Simulation summary

trigonal tantalum heminitride (space group P-31m) was studied in r2SCAN, where its crystal density equals 15.67 g cm⁻³, its average nearest-neighbor distance equals 2.147 Å, its unit-cell parameter a equals 5.289 Å, its c-axis length equals 4.933 Å and its mean Ta-site bond distance (CN = 3) equals 2.155 Å. Experiment gives it a = 5.255, c = 4.919 Å (trigonal). Experiment gives Ta2N (hexagonal) a density of 15.81 g/cm³.
Within r2SCAN, CaLaAgS3 (space group P21/m) is found to have a crystal density of 4.503 g cm⁻³, an average nearest-neighbor distance of 2.682 Å, a unit-cell parameter a of 8.207 Å, a unit-cell parameter b of 3.999 Å, a c-axis length of 8.844 Å and an angle β between the conventional lattice vectors a and c of 103.3 degrees.
Within r2SCAN, tetragonal NbFr2SeI4Cl (space group I4mm) is found to have a crystal density of 5.044 g cm⁻³, an average nearest-neighbor distance of 2.962 Å, a unit-cell parameter a of 8.168 Å, a c-axis length of 11.46 Å, an average distance from Cl to the nearest atom of 2.538 Å and an average distance from I to the nearest atom of 2.839 Å.
Li3Sb (space group Fm-3m) (+3% biaxial strain in the (001) plane) was studied in r2SCAN, where its crystal density equals 3.295 g cm⁻³, its average nearest-neighbor distance equals 2.860 Å, its minimum first-shell distance around Sb equals 2.860 Å, its d_max from Sb to its first coordination shell equals 2.860 Å and its ε_zz (z normal to the (001) plane) equals -2.775 %. Measurements on unstrained Li3Sb (β, Fm-3m) find a density of 3.34 g/cm³ (X-ray density).
W2Al2S7O (space group Imm2) was studied in r2SCAN, where its crystal density equals 4.915 g cm⁻³, its average nearest-neighbor distance equals 2.143 Å, its unit-cell parameter a equals 6.579 Å, its unit-cell parameter b equals 8.348 Å, its c-axis length equals 8.146 Å and its mean separation ⟨d⟩ between oxygen and its 3 closest neighbors equals 2.085 Å.
orthorhombic PtV5 (space group Cmmm) was studied in r2SCAN, where its crystal density equals 9.286 g cm⁻³, its average nearest-neighbor distance equals 2.558 Å, its unit-cell parameter a equals 4.227 Å, its unit-cell parameter b equals 9.019 Å, its c-axis length equals 4.219 Å and its mean Pt-site bond distance (CN = 8) equals 2.618 Å.
tetragonal SnPdCa2 (space group P4/mmm) was studied in r2SCAN, where its crystal density equals 5.141 g cm⁻³, its average nearest-neighbor distance equals 3.117 Å, its unit-cell parameter a equals 3.459 Å, its c-axis length equals 8.240 Å and its mean Pd-site bond distance (CN = 8) equals 3.030 Å.
Within r2SCAN, Cu3Au-type Pt3V (ε_[001] = -1.5%, uniaxial) is found to have a crystal density of 17.92 g cm⁻³, an average nearest-neighbor distance of 2.743 Å, a minimum first-shell distance around V of 2.743 Å, a d_max from V to its first coordination shell of 2.771 Å and a mean transverse strain ε_trans of 0.529 %.
Within r2SCAN, tetragonal Mn2C (space group I4/mcm) is found to have a crystal density of 7.164 g cm⁻³, an average nearest-neighbor distance of 2.167 Å, a unit-cell parameter a of 5.000 Å, a c-axis length of 4.520 Å and a mean C-site bond distance (CN = 10) of 2.185 Å.
tetragonal PtAu3 (space group I4/mmm) was studied in r2SCAN, where its crystal density equals 19.29 g cm⁻³, its average nearest-neighbor distance equals 2.854 Å, its unit-cell parameter a equals 4.161 Å, its c-axis length equals 7.817 Å and its mean Au-site bond distance (CN = 12) equals 2.884 Å.
Within r2SCAN, monoclinic Ga2In2NAs3 (space group Cm) is found to have a crystal density of 5.759 g cm⁻³, an average nearest-neighbor distance of 2.268 Å, a unit-cell parameter a of 12.90 Å, a unit-cell parameter b of 3.976 Å, a c-axis length of 6.933 Å and an angle β between the conventional lattice vectors a and c of 99.67 degrees.
hexagonal indium(II) telluride (space group P-6m2) was studied in r2SCAN+D3(BJ), where its crystal density equals 5.596 g cm⁻³, its average nearest-neighbor distance equals 2.813 Å, its unit-cell parameter a equals 4.319 Å, its c-axis length equals 17.82 Å and its mean Te-site bond distance (CN = 3) equals 2.847 Å. In the lab, InTe (I4/mcm) shows a density of 6.29 g/cm³ (298 K).
cubic GaPt2Mn (space group Fm-3m) was studied in r2SCAN, where its crystal density equals 14.45 g cm⁻³, its average nearest-neighbor distance equals 2.679 Å, its unit-cell parameter a equals 6.186 Å and its mean Pt-site bond distance (CN = 8) equals 2.679 Å. As measured, it has a = 6.16 Å (L21, 298 K).
rhombohedral Tl2MgCaCl6 (space group R-3) was studied in r2SCAN, where its crystal density equals 4.214 g cm⁻³, its average nearest-neighbor distance equals 2.667 Å, its unit-cell parameter a equals 7.322 Å, its c-axis length equals 17.46 Å and its mean Ca-site bond distance (CN = 6) equals 2.705 Å.
Within r2SCAN, tetragonal Ag4Nb (space group I4/m) is found to have a crystal density of 10.09 g cm⁻³, an average nearest-neighbor distance of 2.858 Å, a unit-cell parameter a of 6.409 Å, a c-axis length of 4.200 Å and a mean Ag-site bond distance (CN = 12) of 2.902 Å.
Within r2SCAN, rhombohedral Ti2InC (space group R3m) is found to have a crystal density of 6.146 g cm⁻³, an average nearest-neighbor distance of 2.346 Å, a unit-cell parameter a of 3.126 Å, a c-axis length of 21.32 Å and a mean In-site bond distance (CN = 12) of 3.081 Å. Experiment gives Ti2InC (P63/mmc) a density of 6.2 g/cm³ (theoretical density from lattice parameters).
monoclinic ordered GaI0.5Br1.5 (space group Cm) was studied in rVV10, where its crystal density equals 4.048 g cm⁻³, its average nearest-neighbor distance equals 2.465 Å, its unit-cell parameter a equals 10.17 Å, its unit-cell parameter b equals 7.859 Å, its c-axis length equals 5.295 Å and its angle β between the conventional lattice vectors a and c equals 101.2 degrees.
Within r2SCAN, Mg2STe (space group R3m) is found to have a crystal density of 3.115 g cm⁻³, an average nearest-neighbor distance of 2.539 Å, a unit-cell parameter a of 4.269 Å, a c-axis length of 21.10 Å and a shortest Mg nearest-neighbor distance of 2.444 Å.
Within r2SCAN, hexagonal ordered Cd0.5Zn0.5Se (space group P6_3mc) is found to have a crystal density of 5.423 g cm⁻³, an average nearest-neighbor distance of 2.506 Å, a unit-cell parameter a of 4.154 Å, a c-axis length of 13.76 Å and a mean Cd-site bond distance (CN = 4) of 2.621 Å.
Within r2SCAN, monoclinic SbNO (space group Cc) is found to have a crystal density of 4.177 g cm⁻³, an average nearest-neighbor distance of 1.937 Å, a unit-cell parameter a of 7.786 Å, a unit-cell parameter b of 7.844 Å, a c-axis length of 5.259 Å and an angle β between the conventional lattice vectors a and c of 131.3 degrees.
orthorhombic V3Ta2 (space group Fmmm) was studied in r2SCAN, where its crystal density equals 11.20 g cm⁻³, its average nearest-neighbor distance equals 2.555 Å, its unit-cell parameter a equals 3.173 Å, its unit-cell parameter b equals 4.544 Å, its c-axis length equals 21.17 Å and its mean V-site bond distance (CN = 8) equals 2.655 Å.
SiGe (space group P63/mmc) was studied in r2SCAN, where its crystal density equals 4.702 g cm⁻³, its average nearest-neighbor distance equals 2.612 Å, its unit-cell parameter a equals 3.765 Å, its c-axis length equals 5.795 Å and its shortest Si nearest-neighbor distance equals 2.612 Å.
tetragonal Ga2YLa (space group P4/mmm) was studied in r2SCAN, where its crystal density equals 6.176 g cm⁻³, its average nearest-neighbor distance equals 3.129 Å, its unit-cell parameter a equals 3.668 Å, its c-axis length equals 7.339 Å and its mean Ga-site bond distance (CN = 13) equals 3.341 Å.
orthorhombic SnNb2 (space group Cmmm) was studied in r2SCAN, where its crystal density equals 8.858 g cm⁻³, its average nearest-neighbor distance equals 2.895 Å, its unit-cell parameter a equals 4.456 Å, its unit-cell parameter b equals 13.34 Å, its c-axis length equals 3.841 Å and its mean Nb-site bond distance (CN = 12) equals 3.011 Å.